First-principles data

When the O recoil in InGaZnO4 (layered, Ga/Zn-ordered structure, axes b < a < c, bonded to 2 Ga and 2 Zn, 182-atom cell at 0 K, kicked about 3° off the line of one of its bonds, away from that neighbour, 62° from pointing at a bonded neighbour, 102° from the c axis, on a line that passes 1.0 Å from the O atom 4.2 Å ahead, one trajectory after a recoil of 15.7 eV) is calculated with r2SCAN molecular dynamics, the final distance of the primary recoil atom from its original lattice site is 3.6 Å.